First-principles data

Calculations on Zn(C₂H₅)F(ads) → Zn(C₂H₅)(ads) + F(ads) on the Ru(0001) surface with optB88-vdW//rev-vdW-DF2 (remark: the same calculation in rev-vdW-DF2 missed its lab check) yield an activation energy from the adsorbed reactant of 0.10 eV and a transition-state energy relative to the gas-phase reactant of -1.42 eV.